SevenNet-0 (machine-learned potential) run on LaAu2InO4 (P-3m1, No. 164) finished: elastic constant C44 = 4.98 GPa, Poisson's ratio (Hill average) = 0.421
PET-OMAD-S (machine-learned potential) run on BaCa2As2 (P-3m1, No. 164) finished: elastic constant C44 = 28.04 GPa, Poisson's ratio (Hill average) = 0.265, longitudinal speed of sound in a polycrystal = 4.059 km/s, transverse speed of sound in a polycrystal = 2.295 km/s, elastic Debye temperature = 239.6 K
PET-OMat-S (machine-learned potential) run on Pb5Ge4Si3 (P3m1, No. 156) finished: elastic constant C44 = 6.19 GPa, Poisson's ratio (Hill average) = 0.391, longitudinal speed of sound in a polycrystal = 2.881 km/s, transverse speed of sound in a polycrystal = 1.221 km/s, elastic Debye temperature = 132.5 K
PBEsol run on Cs2SrSe2O8 (R-3m, No. 166) finished: elastic constant C44 = 18.36 GPa, highest zone-centre vibration of the computed cell = 885.0 cm⁻¹, Poisson's ratio (Hill average) = 0.327, longitudinal speed of sound in a polycrystal = 3.266 km/s, transverse speed of sound in a polycrystal = 1.655 km/s, elastic Debye temperature = 212.5 K
PET-OMat-S (machine-learned potential) run on Ga2Al5As5Sb2 (R3m, No. 160) finished: elastic constant C44 = 32.09 GPa, Poisson's ratio (Hill average) = 0.249, Vickers hardness (empirical estimate) = 5.445 GPa, longitudinal speed of sound in a polycrystal = 5.072 km/s, transverse speed of sound in a polycrystal = 2.933 km/s, elastic Debye temperature = 330.4 K
MACE-MPA-0+D3(BJ) (machine-learned potential) run on Sr2AsPS6 (R3, No. 146) finished: elastic constant C44 = 2.63 GPa, Poisson's ratio (Hill average) = 0.409
MACE-MPA-0+D3(BJ) (machine-learned potential) run on CsRbGeBr4 (I4mm, No. 107) finished: elastic constant C44 = 3.53 GPa, Poisson's ratio (Hill average) = 0.305, longitudinal speed of sound in a polycrystal = 2.619 km/s, transverse speed of sound in a polycrystal = 1.386 km/s, elastic Debye temperature = 137.0 K
SevenNet-0 (machine-learned potential) run on Ba2InO4 (I4/mmm, No. 139) finished: elastic constant C44 = 34.62 GPa, Poisson's ratio (Hill average) = 0.302, longitudinal speed of sound in a polycrystal = 4.725 km/s, transverse speed of sound in a polycrystal = 2.514 km/s, elastic Debye temperature = 320.6 K
SevenNet-l3i5 (machine-learned potential) run on PbRe2O6 (P-31m) finished: elastic constant C44 = 19.22 GPa, Poisson's ratio (Hill average) = 0.384, longitudinal speed of sound in a polycrystal = 3.308 km/s, transverse speed of sound in a polycrystal = 1.435 km/s, elastic Debye temperature = 196.9 K
PET-OMat-S (machine-learned potential) run on Sr2MgSe3 (P-3m1, No. 164) finished: elastic constant C44 = 30.13 GPa, Poisson's ratio (Hill average) = 0.269, longitudinal speed of sound in a polycrystal = 4.245 km/s, transverse speed of sound in a polycrystal = 2.386 km/s, elastic Debye temperature = 261.6 K
PET-OMAD-S (machine-learned potential) run on α-MgH2 (P4_2/mnm, No. 136) finished: elastic constant C44 = 32.34 GPa, Poisson's ratio (Hill average) = 0.273, longitudinal speed of sound in a polycrystal = 7.945 km/s, transverse speed of sound in a polycrystal = 4.443 km/s, elastic Debye temperature = 682.8 K
PET-OMat-S+D3(BJ) (machine-learned potential) run on Zn5S2SeTe2 (I-4m2, No. 119) finished: elastic constant C44 = 36.11 GPa, Poisson's ratio (Hill average) = 0.306, longitudinal speed of sound in a polycrystal = 4.322 km/s, transverse speed of sound in a polycrystal = 2.283 km/s, elastic Debye temperature = 265.6 K
MACE-MPA-0 (machine-learned potential) run on Mg4ZnSSe4 (R3m, No. 160) finished: elastic constant C44 = 16.14 GPa, Poisson's ratio (Hill average) = 0.331, longitudinal speed of sound in a polycrystal = 4.794 km/s, transverse speed of sound in a polycrystal = 2.412 km/s, elastic Debye temperature = 272.9 K
PET-OMat-S (machine-learned potential) run on IrNi2ZnB (P4/mmm) finished: elastic constant C44 = 55.91 GPa, Poisson's ratio (Hill average) = 0.320, longitudinal speed of sound in a polycrystal = 5.287 km/s, transverse speed of sound in a polycrystal = 2.722 km/s, elastic Debye temperature = 396.6 K
PBEsol run on In6N4PAs (P3m1) finished: elastic constant C44 = 29.07 GPa, Poisson's ratio (Hill average) = 0.329, Vickers hardness (empirical estimate) = 5.570 GPa, longitudinal speed of sound in a polycrystal = 4.792 km/s, transverse speed of sound in a polycrystal = 2.420 km/s, elastic Debye temperature = 304.4 K
PET-OMat-S (machine-learned potential) run on Be4Zn4S7Se (P3m1, No. 156) finished: elastic constant C44 = 37.16 GPa, Poisson's ratio (Hill average) = 0.262, longitudinal speed of sound in a polycrystal = 6.112 km/s, transverse speed of sound in a polycrystal = 3.472 km/s, elastic Debye temperature = 441.0 K